Computed values

Within DFT-HSE06, LaTi2GaC in P4/mmm, tetragonal (remark: doubtful) is found to have a C11 of 135.0 GPa, a C12 of 151.1 GPa, a C13 of 15.51 GPa, a C33 of 211.3 GPa and a C44 of 4.62 GPa.